- (11-20) AlGaPSb surface (space group P3m1, No. 156), 6.1 Å thick film: DFT (LDA) ionization potential 5.23 eV
- Cs2CuF6 (space group Fm-3m), neutral N interstitial, 36-atom cell: DFT-PBEsol largest shift of a host atom 1.012 Å
- InSbSeTe2 (space group Pm): DFT-PBE volume 31.8 Å³ per atom
- Bi2S2Sb2Se3Te (space group Pm, No. 6): PBE+D3(BJ) volume 27.3 Å³ per atom
- (1 0 1) CuAl2-type AgIn2 surface, 6.7 Å thick film: DFT-PBE density of states within about 0.2 eV of the Fermi level 0.509 states/eV per atom
- (0 0 1) rock-salt tantalum monocarbide surface, 13.4 Å thick film: RPBE surface energy 1.30 J/m² [lab value: TaC (phase not stated): mean surface energy = 1.29 J/m² (1373 K)]
- ordered InSe0.875S0.125 (space group Pm, No. 6): r²SCAN+D3(BJ) energy of formation -0.67 eV per atom
- CaCN2 (calcium cyanamide) (space group R-3m, No. 166), (11-20) facet, 9.3 Å thick film: DFT-PBE mean distance to the nearest neighbour 1.528 Å, distance between the film's outermost nuclei 7.308 Å, shortest distance between two atoms 1.233 Å